Computed values

## substitutional H on an O site (H_O) in low-density amorphous InGaZnO4 (5.24 g/cm³), q = -1, d(H–Zn) = 1.65 Å, d(H–In) = 2.08 Å, d_min(H···O) = 2.65 Å
r2SCAN meta-GGA results
remark: a learned potential made the glass; this method's wavenumbers just missed their lab check
frequency of the highest harmonic H mode: 1376 1/cm
H Bader charge: -0.45 e

## an O vacancy holding one H in amorphous Ga2O3, charge +1, with H bonded to Ga at 1.57 Å, and 2.44 Å from the nearest O
r2SCAN meta-GGA results
remark: a learned potential made the glass; this method's wavenumbers just missed their lab check
frequency of the highest harmonic H mode: 1898 1/cm
H Bader charge: -0.46 e

## an O vacancy holding one H in amorphous In-Zn oxide (In:Zn = 2:1), charge -1, with H bonded to In at 1.74 Å, and 2.68 Å from the nearest O
r2SCAN meta-GGA results
remark: a learned potential made the glass; this method's wavenumbers just missed their lab check
frequency of the highest harmonic H mode: 1668 1/cm
H Bader charge: -0.35 e

## O vacancy occupied by a single H atom in amorphous In-Ga-Zn-O (In:Ga:Zn = 5:1:3), two H–In bonds (1.89 Å, 2.06 Å), first O neighbour of H at 2.80 Å, defect in the +1 charge state
r2SCAN meta-GGA results
remark: a learned potential made the glass; this method's wavenumbers just missed their lab check
frequency of the highest harmonic H mode: 1336 1/cm
H Bader charge: -0.46 e